## LaPd2 (P6/mmm)
GGA-PBEsol results
lattice constant a: 4.483 Å
lattice constant c: 3.740 Å
density: 8.971 g/cm³
mean distance to the nearest neighbour: 2.790 Å
shortest distance from La to its first shell of neighbours: 3.193 Å
longest distance from La to its first shell of neighbours: 3.193 Å